Q: What does r²SCAN+U give for Ba2YCu3O6F in Pmmm?
A: The shortest Cu–O bond length is 1.86 Å, the shortest Cu–F bond length is 1.97 Å, the shortest Y–O bond length is 2.39 Å and the shortest Ba–O bond length is 2.78 Å.

Q: What does r²SCAN+rVV10 give for B1 PuSb?
A: The average partial charge on plutonium by Bader partitioning is 1.45 e and the average partial charge on antimony by Bader partitioning is -1.45 e.